DFT results

According to r2SCAN meta-GGA, a N–Al defect pair (NGe–AlGe) in Ge-I (global-minimum configuration found for each charge state) has a charge-state -2 relaxation volume, Fermi level pinned to the valence band edge of -17.6 Å^3, a V_rel (q = -2, EF = CBM) of -32.5 Å^3, a biaxial strain coefficient of the defect formation energy ((001) plane, tensile positive), lowest value over all orientations, charge state -2, Fermi energy at the valence-band edge of 85 meV/%, a (dE_f/dε_∥)_max over orientations, (001) biaxial strain, tension positive, q = -2, EF = E_VBM of 139 meV/%, a rate of change of the formation energy with uniaxial-stress tensile strain along [110], q = -2, Fermi energy at the valence band edge, lowest value over orientations of -27 meV/% and a formation energy change per unit tensile strain under [110] uniaxial stress, highest value over orientations, q = -2, EF at the valence band maximum of 118 meV/%.

At the DD-r²SCAN level, a S–C defect pair (SSi–CSi) in diamond cubic Si (global-minimum configuration found for each charge state) shows a charge-state +1 relaxation volume, Fermi level pinned to the valence band edge of -16.5 Å^3, a V_rel (q = +1, EF = CBM) of -19.2 Å^3, a dΔE_f/dε for (001) in-plane biaxial strain (positive in tension), q = +1, εF = 0 at the VBM of 129 meV/%, a rate of change of the formation energy with uniaxial-stress tensile strain along [110], q = +1, Fermi energy at the valence band edge, lowest value over orientations of -11 meV/% and a formation energy change per unit tensile strain under [110] uniaxial stress, highest value over orientations, q = +1, EF at the valence band maximum of 131 meV/%.

According to r2SCAN meta-GGA, an Y–Ta defect pair (YHf–TaHf) in monoclinic HfO2 (global-minimum configuration found for each charge state) (remark: not checked against measurements) has a charge-state -1 relaxation volume, Fermi level pinned to the valence band edge of 6.1 Å^3 and a V_rel (q = -1, EF = CBM) of 5.2 Å^3.

At the DD-r²SCAN level, a Ta–Ga defect pair (TaHf–GaHf) in HfZrO4 in Pc, monoclinic (ordered alloy, ground-state structure in each charge state) (remark: not checked against measurements) shows a charge-state -1 relaxation volume, Fermi level pinned to the valence band edge of -1.6 Å^3 and a V_rel (q = -1, EF = CBM) of -3.8 Å^3.

At the r2SCAN meta-GGA level, a Mg–As defect pair (MgGa–AsN) in alpha-GaN (global-minimum configuration found for each charge state) (remark: not checked against measurements) shows an Ω_rel at q = 0 of 18.5 Å^3, a strain derivative of the formation energy in charge state 0 under tensile biaxial strain in the (001) plane of -473 meV/% and a ∂E_form/∂ε for [100] uniaxial loading with free lateral relaxation, tensile strain positive, charge 0 of -160 meV/%.

At the r2SCAN meta-GGA level, a Mg–Mg defect pair (MgSi–MgSi) in 4H-SiC (global-minimum configuration found for each charge state) (remark: the spin is unsure; not checked against measurements) shows an Ω_rel at q = 0 of 14.7 Å^3, a strain derivative of the formation energy in charge state 0 under tensile biaxial strain in the (001) plane of -408 meV/%, a lowest slope of formation energy vs. tensile strain among defect orientations, uniaxial stress along [100], charge 0 of -200 meV/% and a maximum ∂E_form/∂ε over orientations, uniaxial tension along [100] with lateral relaxation, charge state 0 of -145 meV/%.

According to DD-r²SCAN, Ta on Zr's site next to interstitial H in monoclinic ZrO2 in P21/c (in its lowest form at each charge) (remark: not checked against measurements) has a charge-state -1 relaxation volume, Fermi level pinned to the valence band edge of 0.8 Å^3 and a V_rel (q = -1, EF = CBM) of 0.5 Å^3.